DFT results

- CGeSi2 in P-4m2, point defect Al_{Si} (next to 4 C), dopant: Al, 6.25%: GFN1-xTB (tight binding) density of states within about 0.4 eV of the Fermi level 0.146 states/eV per atom
- Al3As2In3N4 in P3m1, neutral point defect V_{N} (site 3 of 4), 36 atoms/cell: DFT (PBEsol) density of states within about 0.4 eV of the Fermi level 0.141 states/eV per atom
- NbPtS2Se4Sn, nanosheet: DFT (PBEsol) (remark: doubtful) density of states within about 0.4 eV of the Fermi level 0.385 states/eV per atom
- Hg3Li in P6_3/mmc, point defect Cd_{Li}, +1.2% biaxial strain in the (0001) plane, 1/6 doping: AM05 density of states within about 0.4 eV of the Fermi level 0.265 states/eV per atom
- Hf5N6Zr in P2/m, point defect Cl_{N} (site 2 of 4), 1 in every 12 substituted: RPBE density of states within about 0.4 eV of the Fermi level 0.300 states/eV per atom
- lautite (AsCuS) in Pnma, point defect Zn_{Cu}, dopant: Zn, 12.5%: PBE+D3(BJ) density of states within about 0.4 eV of the Fermi level 0.121 states/eV per atom
- CSi3 in P-4m2, neutral point defect V_{Si} (next to 4 Si), 32 atoms/cell: GFN1-xTB (tight binding) density of states within about 0.4 eV of the Fermi level 0.080 states/eV per atom
- S4SbV in P-6m2: DFT-LDA density of states within about 0.4 eV of the Fermi level 0.607 states/eV per atom, spin polarisation near the Fermi level -6.23 %, largest spin moment on one atom 0.278 μB